Calculated properties

According to r2SCAN+U, trigonal NiThP<sub>2</sub>O<sub>8</sub> (space group P-3m1, no. 164) has an electron effective mass in the ab plane of 14 m₀.

At the r2SCAN+rVV10 level, trigonal AgScPo<sub>2</sub> (space group P-3m1, no. 164) shows an electron effective mass in the ab plane of 0.50 m₀ and an electron effective mass along the c axis of 2.2 m₀.

At the DFT (r2SCAN) level, AgBF4 (space group Pnma) shows a conduction-band effective mass along b of 0.62 m₀, an a-axis electron effective mass of 0.62 m₀ and an electron effective mass along the c axis of 0.63 m₀.

According to DFT (r2SCAN), orthorhombic RhAlCa<sub>2</sub>O<sub>5</sub> (space group Cmc2<sub>1</sub>, no. 36) has an a-axis electron effective mass of 0.76 m₀, an electron effective mass along the c axis of 1.3 m₀ and a conduction-band effective mass along b of 42 m₀.